Simulation summary

r2SCAN+rVV10 predicts that Ga4PBi2Sb (I-42m) (+4.5% uniaxial deformation along [001]) has a computed band gap of 0.00 eV.